Formula  Symmetry  Case  Method  Remark  Result
Pb2GeS2Se  P3m1  -  revPBE  -  hole mass (harmonic mean over directions) 0.218 m_e
monoclinic GeSi2N4  Pm  ε_biax = -2% in the (100) plane  PBEsol  -  hole mass (harmonic mean over directions) 1.322 m_e; energy relative to the unstrained cell 11.74 meV/atom; mean in-plane stress, positive in tension -8.667 GPa
LaLuAl2O6  I-42m  -2% uniaxial strain along [110]  PBE  -  hole mass (harmonic mean over directions) 1.061 m_e; energy relative to the unstrained cell 3.286 meV/atom; uniaxial stress, positive in tension -5.059 GPa
tetragonal Cu2GaBTe4  I-4  -  PBEsol  -  hole mass (harmonic mean over directions) 0.174 m_e
monoclinic Sn3GeSe4  Pm  ε_biax = -0.5% in the (001) plane  rev-vdW-DF2  -  hole mass (harmonic mean over directions) 0.224 m_e; energy relative to the unstrained cell 0.413 meV/atom; mean in-plane stress, positive in tension -0.434 GPa
trigonal YScGaN3  P3m1  -  PBEsol  -  hole mass (harmonic mean over directions) 0.627 m_e; shear modulus (Hill average) 84.44 GPa; Young's modulus (Hill average) 221.4 GPa; elastic constant C11 352.3 GPa; elastic constant C12 137.8 GPa
monoclinic CuCrO2  C2/m  under biaxial strain of +1% in the (001) plane, other dimensions fixed  mBJ  doubtful  hole mass (harmonic mean over directions) 1.536 m_e
orthorhombic Sr2OF2  Cmmm  -  TPSS  doubtful  hole mass (harmonic mean over directions) 3.323 m_e
tetragonal Ca2TiSnO6  P4mm  -  rVV10  -  hole mass (harmonic mean over directions) 1.457 m_e
monoclinic Mg2GeSiN4  Pc  sheared by +3% between the [100] and [010] axes  LDA  -  hole mass (harmonic mean over directions) 1.628 m_e; energy relative to the unstrained cell 2.375 meV/atom; shear stress 2.288 GPa
tetragonal TaNbO5  I4mm  -  WC  doubtful  hole mass (harmonic mean over directions) 1.451 m_e
BaO  P4/nmm  on the lattice of PbO  r2SCAN  -  hole mass (harmonic mean over directions) 1.512 m_e
monoclinic NbS2Cl2  C2/m  -  r2SCAN  -  hole mass (harmonic mean over directions) 2.115 m_e
rhombohedral ScAlO3  R3c  -  vdW-DF-C09  -  hole mass (harmonic mean over directions) 1.078 m_e
cubic KScTi2O6  Fm-3m  -  LDA  -  hole mass (harmonic mean over directions) 0.978 m_e; shear modulus (Hill average) 109.5 GPa; Young's modulus (Hill average) 279.8 GPa; elastic constant C11 405.2 GPa; elastic constant C12 111.7 GPa
tetragonal LiYO2  I41/amd  using the LiInO2 cell parameters  LDA  doubtful  hole mass (harmonic mean over directions) 0.760 m_e
Al4AsSb3  I-42m  +2.4% biaxial strain in the (001) plane  SCAN  -  hole mass (harmonic mean over directions) 0.185 m_e; energy relative to the unstrained cell 8.875 meV/atom; mean in-plane stress, positive in tension 2.108 GPa
Y2Sc3GaN6  Cm  -  SCAN  -  hole mass (harmonic mean over directions) 0.548 m_e
orthorhombic Y2ScInN4  Pmmm  sheared by +4.5% between the [100] and [010] axes  PBE  -  hole mass (harmonic mean over directions) 0.339 m_e; energy relative to the unstrained cell 10.74 meV/atom; shear stress 5.614 GPa
tetragonal CaSrSn2O6  I-42m  -  r2SCAN+rVV10  doubtful  hole mass (harmonic mean over directions) 1.601 m_e
tetragonal Zn2SSe  P-4m2  ε_biax = -0.75% in the (110) plane  PBE  -  hole mass (harmonic mean over directions) 0.316 m_e; energy relative to the unstrained cell 0.683 meV/atom; mean in-plane stress, positive in tension -0.623 GPa
tetragonal Cu2InGaS4  I-4  -  PBEsol  -  hole mass (harmonic mean over directions) 0.229 m_e
trigonal LiAlS2  P3m1  -  PBEsol  doubtful  hole mass (harmonic mean over directions) 0.927 m_e
orthorhombic MgGeN2  -  ε_biax = +3% in the (001) plane  PBEsol  -  hole mass (harmonic mean over directions) 0.524 m_e; energy relative to the unstrained cell 20.07 meV/atom; mean in-plane stress, positive in tension 8.806 GPa
ScAlN2  P3m1  on the lattice of InAlN2  PBE  -  hole mass (harmonic mean over directions) 2.297 m_e
LaTaO4  Cmc21  +0.5% biaxial strain in the (001) plane  PBE  doubtful  hole mass (harmonic mean over directions) 2.381 m_e
monoclinic Ge3Si3N8  C2  under biaxial strain of +3% in the (001) plane, other dimensions fixed  PBEsol  doubtful  hole mass (harmonic mean over directions) 1.440 m_e
tetragonal PbSrZr2O6  P4/mmm  using the PbSrTi2O6 cell parameters  r2SCAN  doubtful  hole mass (harmonic mean over directions) 0.672 m_e
trigonal LiAsO2  P3m1  -  LDA  -  hole mass (harmonic mean over directions) 0.399 m_e
orthorhombic SnHfSiO6  P2221  P2221 ordering, 100% unlike pairs  PBE  doubtful  hole mass (harmonic mean over directions) 4.342 m_e
W2TeO9  Cmmm  +3% shear strain between [001] and [010]  PBE  doubtful  hole mass (harmonic mean over directions) 1.709 m_e
elpasolite Cs2NaYCl6  -  -  r2SCAN  doubtful  hole mass (harmonic mean over directions) 1.788 m_e